Calculated properties

Formula & Symmetry & Theory & Result \\
\hline
Al3ZnLiP4 & Fmm2 & r2SCANh & computed least direct gap 2.23 eV; density 2.72 g/cm³ \\
Be2PO4F & Cc & r²SCAN & computed least direct gap 7.43 eV \\